[rigid-ion Morse (force field)] Mg5Zn3O8 (R3m), +0.5% biaxial strain in the (0001) plane: average volume per atom = 9 Å3/atom